## Ba2InMoO6 (R-3m)
r2SCAN+U results
electron effective mass: 7.90 m0

## PbGa2Br8 (C2/m)
r2SCAN+rVV10 results
electron effective mass: 0.82 m0